{"compound": "FeSi-type PdAl", "system": "point defect As_{Pd}, 1 of 16 replaced", "method": "HSE", "remark": "doubtful", "energy of substitution [eV]": 2.88}
{"compound": "ScSbSe2Te", "space_group": "P1", "system": "point defect Cl_{Te} (next to 2 Sb and 1 Sc), 1 of 6 replaced", "method": "r2SCAN+D3(BJ)", "energy of substitution [eV]": -0.20}
{"compound": "wadsleyite (Mg2SiO4)", "space_group": "Imma", "system": "Cd substituting for Si, 1 in 8", "method": "HSE", "energy of substitution [eV]": 10.06}
{"compound": "InGa5As6", "space_group": "P-4m2", "system": "point defect Si_{Ga} (site 3 of 3), 1 of 20 replaced", "method": "r2SCAN+D3(BJ)-ATM", "remark": "doubtful: it includes the strain energy of another functional's geometry", "energy of substitution [eV]": 1.59}
{"compound": "monoclinic wolframite scandium niobate", "system": "point defect S_{O} (next to 1 Nb and 2 Sc), 1 of 16 replaced", "method": "GGA-PBEsol", "energy of substitution [eV]": 4.24}
{"compound": "gallium(I) tetrachloroaluminate", "space_group": "P2_1/c", "system": "point defect S_{Cl} (site 2 of 4), 1 of 16 replaced", "method": "SCAN+rVV10", "remark": "doubtful: it includes the strain energy of another functional's geometry", "energy of substitution [eV]": 2.11}
{"compound": "stannite Cu2HgSnSe4", "space_group": "I-42m", "system": "Ag substituting for Cu, 1 in 8", "method": "GGA-PBEsol", "energy of substitution [eV]": 0.24}
{"compound": "Ga6As5Sb", "space_group": "Pmm2", "system": "Si substituting for As (site 2 of 3), 1 in 20", "method": "SG4", "remark": "doubtful: it includes the strain energy of another functional's geometry", "energy of substitution [eV]": 0.94}
{"compound": "plutonium trihydride", "space_group": "P6_3/mmc", "system": "point defect La_{Pu}, 1 of 6 replaced", "method": "PET-OMat-S (machine-learned potential)", "energy of substitution [eV]": -0.44}
{"compound": "Sc2InN3", "space_group": "P4/mmm", "system": "S substituting for N (next to 1 In and 5 Sc), 1 in 24", "method": "r2SCAN+D3(BJ)-ATM", "energy of substitution [eV]": 1.21}
{"compound": "HgP2", "space_group": "Cm", "system": "Te substituting for P (site 2 of 2), 1 in 24", "method": "LDA", "remark": "doubtful: it includes the strain energy of another functional's geometry", "energy of substitution [eV]": 1.12}
{"compound": "Nb2ZnAl3", "space_group": "P6_3/mmc", "system": "point defect Li_{Zn}, 1 of 6 replaced", "method": "HSE", "energy of substitution [eV]": -0.05}
{"compound": "La2AgZn4Ge3", "space_group": "C222", "system": "point defect In_{Ge} (4-fold site), 1 of 9 replaced", "method": "r²SCAN", "energy of substitution [eV]": -0.01}
{"compound": "Mg3Y3Ir2Al", "space_group": "P31m", "system": "point defect Pd_{Ir}, 1 of 6 replaced", "method": "GGA-PBEsol", "energy of substitution [eV]": -0.32}
{"compound": "SrLa2AlO", "space_group": "P2/m", "system": "point defect B_{O}, 1 of 6 replaced", "method": "HSE", "energy of substitution [eV]": 6.94}
{"compound": "Sr3Sn2O7", "space_group": "Cmcm", "system": "As substituting for O (site 1 of 4), 1 in 28", "method": "r2SCAN+rVV10", "energy of substitution [eV]": 7.58}
{"compound": "InAl4BAs6", "space_group": "P3m1", "system": "point defect Sn_{In}, 1 of 4 replaced", "method": "HSE", "energy of substitution [eV]": 1.22}
{"compound": "wolframite-type gallium tantalate", "system": "point defect Rh_{Ta}, 1 of 4 replaced", "method": "HSE", "energy of substitution [eV]": 9.46}
{"compound": "Ag2TeSe4", "space_group": "Pbam", "system": "Sb substituting for Se (2-fold site), 1 in 16", "method": "GGA-PBEsol", "energy of substitution [eV]": -0.27}
{"compound": "cubic Laves phase NbCr2", "system": "point defect Cd_{Cr}, 1 of 16 replaced", "method": "MACE-MPA-0 (machine-learned potential)", "energy of substitution [eV]": 1.78}
{"compound": "L12 TiIr3", "space_group": "Pm-3m", "system": "point defect Pd_{Ir}, 1 of 24 replaced", "method": "PET-MAD-S 1.6 (machine-learned potential)", "energy of substitution [eV]": 0.39}
{"compound": "NaBeSb", "space_group": "P6_3/mmc", "system": "point defect Ge_{Sb}, 1 of 8 replaced", "method": "LAK", "remark": "doubtful: it includes the strain energy of another functional's geometry", "energy of substitution [eV]": 1.36}
{"compound": "alpha-tellurium dioxide", "system": "point defect Ca_{Te}, 1 of 8 replaced", "method": "rev-vdW-DF2", "remark": "doubtful: it includes the strain energy of another functional's geometry", "energy of substitution [eV]": -3.48}
{"compound": "ilmenite-type zinc metatitanate", "space_group": "R-3", "system": "point defect Mo_{Ti}, 1 of 8 replaced", "method": "r²SCAN", "energy of substitution [eV]": 4.88}
{"compound": "BaZn5", "space_group": "Cmcm", "system": "Ga substituting for Zn (site 2 of 3), 1 in 20", "method": "GGA-PBEsol", "energy of substitution [eV]": -0.22}
{"compound": "titanium trialuminide", "space_group": "C2/m", "system": "point defect Nb_{Ti}, 1 of 9 replaced", "method": "MACE-MPA-0 (machine-learned potential)", "energy of substitution [eV]": 0.14}
{"compound": "Ni5InTe", "space_group": "P4/mmm", "system": "point defect Se_{Te}, 1 of 4 replaced", "method": "LDA", "remark": "doubtful: it includes the strain energy of another functional's geometry", "energy of substitution [eV]": -0.27}
{"compound": "Sc2PbHfO6", "space_group": "R3", "system": "point defect Mg_{Sc} (site 2 of 2), 1 of 8 replaced", "method": "r²SCAN", "energy of substitution [eV]": 4.07}
{"compound": "beta-magnesium molybdate", "space_group": "C2/m", "system": "point defect Ti_{Mg} (site 2 of 2), 1 of 4 replaced", "method": "r²SCAN", "energy of substitution [eV]": 0.54}
{"compound": "Sr3Au2In7", "space_group": "C2/m", "system": "Sn substituting for In (7-fold site), 1 in 21", "method": "r2SCAN+SOC", "remark": "doubtful: it includes the strain energy of another functional's geometry", "energy of substitution [eV]": 0.11}
{"compound": "Ge11SiC4", "space_group": "Pm", "system": "point defect N_{C} (site 1 of 4), 1 of 8 replaced", "method": "vdW-DF-C09", "remark": "doubtful: it includes the strain energy of another functional's geometry", "energy of substitution [eV]": -0.74}
{"compound": "Pb3S2Se", "space_group": "C2/c", "system": "point defect As_{Se}, 1 of 6 replaced", "method": "optB88-vdW", "remark": "doubtful: it includes the strain energy of another functional's geometry", "energy of substitution [eV]": 1.57}